Ge2Sb2Se5 [Cm], +0.8% biaxial strain in the (010) plane
functional: HSEsol
calculated direct band gap: 0.412 eV

Mg₂GeTiO₆ [Cc]
functional: DFT-r2SCAN
calculated direct band gap: 4.288 eV